DFT results

r²SCAN gives B_Ga at an a-type edge threading dislocation in GaN (space group P63mc) (Burgers vector 1/3⟨11-20⟩, line along [0001], glide plane (1-100), core structure: 8 ring, one defect per 10.4 Å of line) a distance from B to its nearest atom (at the core, charge 0) of 1.41 Å, a Löwdin charge of B (at the core, charge 0) of 0.36 e, a distance of its best site from the core's centre (charge 0) of 1.1 Å and an excess Voronoi volume of its best site in the clean core (charge 0) of 6.8 %.
r²SCAN predicts that B on Si's site at the C core of the 90° Shockley partial in SiC (space group F-43m) (Burgers vector 1/6⟨112⟩, line along ⟨110⟩, glide plane (111), core structure: glide set, with the double-period reconstruction, one defect per 12.3 Å of line) has a distance from B to its nearest atom (in the bulk, charge -1) of 1.77 Å and a Löwdin charge of B (in the bulk, charge -1) of 0.10 e.